Calculated properties

Within LAK on r2SCAN geometries, an O atom (bonded to 2 Ga and 1 Zn; 3.03 Å from the defect) at interstitial H (charge -1; as H on metal; nearest metals Zn at 1.7 Å, Zn at 1.7 Å, In at 2.6 Å, Ga at 3.3 Å and Zn at 3.3 Å) in amorphous InGaZnO$_4$ (remark: such values missed their lab check; a learned potential made the glass; usually not the lowest form at this charge) is found to have a quadrupole coupling C_Q of ¹⁷O of 4.23 MHz.